Crystal	Space group	System	Functional	Remark	Surface energy σ [J/m²]
Mo2Au2CO2(0001) surface	P-3m1	-	r²SCAN	-	0.04
ScInHfO5	Pnma	(101) surface	r²SCAN	-	0.85
Sc2Ti6WN9(101) surface	P1	-	r²SCAN	-	1.43
Y5Pt2In4(310) surface	Pbam	-	r²SCAN	perhaps lowered by a distortion	1.23